compound  functional  remark  valence offset (film less substrate) [eV]  conduction offset (film less substrate) [eV]  lab value
ZnGa₂O₄(111) [Fd3̄m] on SrAu₂O₄(100) [I4₁/a]  r2SCAN+rVV10 with HSE06 band edges  -  -0.941  0.349  -
NaTmS₂(0001) [R3̄m] on CeO₂(111) [Fm3̄m]  r2SCAN+rVV10 with HSE06 band edges  4f levels left out  2.28  1.97  -
PbTe(110) [Fm3̄m] on CuInS₂(110) [I4̄2d]  r2SCAN+rVV10 with HSE06 band edges  -  0.151  -0.652  -
RbLuO₂(0001) [R3̄m] on BN(0001) [P6₃/mmc]  r2SCAN+rVV10 with HSE06 band edges  -  4.46  4.11  -
Al₂O₃(0001) [R3̄c] on GaAs(111)B [F4̄3m]  r2SCAN+rVV10 with HSE06 band edges  -  -2.91  3.99  the interface of GaAs with Al2O3: valence band offset 3.67 eV (GaAs's edge is the higher, film, HR-XPS core-level), conduction band offset 2.09 eV (Al2O3's edge is the higher, (100) face, ALD film on S-passivated n-GaAs, XPS and energy loss)
SrBiO₃(011) [P2₁/c] on SiC(111)A [F4̄3m], fit 3  r2SCAN+rVV10 with HSE06 band edges  -  0.292  -0.842  -
Si₂N₂O(010) [Cmc2₁] on TlSbTe₂(101̄4) [R3̄m]  r2SCAN+rVV10 with HSE06 band edges  -  -2.00  4.53  -
ZnWO₄(010) [P2/c] on InSe(0001) [P6₃/mmc]  r2SCAN+rVV10 with HSE06 band edges  -  -2.66  0.564  -
P-6m2 InSe(0001) on P212121 BaSiO3(001)  r2SCAN+rVV10 with HSE06 band edges  -  1.11  -4.25  -
GaSb(100) [F4̄3m] on MoO₃(100) [Pnma]  r2SCAN+rVV10 with HSE06 band edges  -  3.12  0.530  -
BaBr₂(100) [Pnma] on Al₂O₃(011̄2) [R3̄c], fit 3  r2SCAN+rVV10 with HSE06 band edges  -  0.918  -2.09  -
RuGa₂(111) [Fddd] on SiO₂(011̄1) [P3₂21]  r2SCAN+rVV10 with HSE06 band edges  -  4.60  -2.68  -